rev-vdW-DF2//r²SCAN+rVV10 predicts that (dimethylamino)dimethyl(octyl)silane adsorbed on methylated a-SiO2 (SiOCH model) with 2.8 Si-CH3 and 1.4 OH per nm² (2.90 nm² of surface per supercell) (remark: not checked against measurements; one patch of a glass that a learned potential made; the slab may have a lower form) has a molecular adsorption energy (negative if bound) of -1.01 eV.
optB88-vdW//r²SCAN+rVV10 predicts that tetrakis(dimethylamido)titanium adsorbed on a full inhibitor layer of aniline (bound by aniline → C6H6N* + ½ H2; 1.9 per nm²), less one molecule per cell, on bare Ru(0001) (1.57 nm² cell) (remark: not checked against measurements) has a molecular adsorption energy (negative if bound) of -2.14 eV.